## monoclinic Hf2Ti4NiSb (Pm, monoclinic), biaxially strained by -1.6% in the (100) plane
r²SCAN results
cell parameter a: 5.243 Å
b lattice parameter: 5.080 Å
length of lattice vector c: 5.167 Å
crystallographic density Dx: 8.795 g/cc
⟨dNN⟩: 2.559 Å
smallest first-neighbour distance of titanium: 2.422 Å

## tetragonal ordered Mg0.5Zn0.5O (I-42d, tetragonal), biaxially strained by +1.5% in the (001) plane
GGA-PBEsol results
V/N: 12 Å3/atom

## Cd2SnGeBi4 (Ama2)
MACE-MPA-0 (machine-learned potential) results
E_f: 0.1 eV per atom

## cubic Pd7Ni (Fm-3m, cubic), non-spin-polarized
r²SCAN results
V/N: 14 Å3/atom

## BaRuN3 (C2/m)
GGA-PBEsol results
V/N: 19 Å3/atom

## orthorhombic K2MnF4 (Fmmm, orthorhombic), keeping the Rb2MnF4 lattice
mBJ results
calculated band gap Eg: 5.5 eV

## tetragonal TaPt2Cu (P4/mmm, tetragonal)
r²SCAN results
density of states N(E) averaged over approximately EF ± 0.2 eV: 0.541 states/eV per atom
average Fermi velocity: 5.329 10⁵ m/s

## Zn7Cu (Fmmm)
GGA-PBEsol results
calculated band gap Eg: 0.0 eV